DFT results

- CaIrPtSiGe in P21/m, 2 + 2 superlattice: DFT (r2SCAN) DOS within ~0.4 eV of E$_{F}$ 0.333 states/eV per atom
- Ag1 Cu1 Mg4 Ru2 in P4/mmm, No. 123, 3/3 superlattice: DFT (r2SCAN) crystallographic density D$_{x}$ 6.318 g/cm^3, mean NN distance 2.721 Å, lattice parameter along the a axis 4.246 Å, length of lattice vector c 20.59 Å, average distance d$_{avg}$ from Cu to the 12 nearest atoms 2.801 Å, average distance d$_{avg}$ from Ag to the 12 nearest atoms 2.840 Å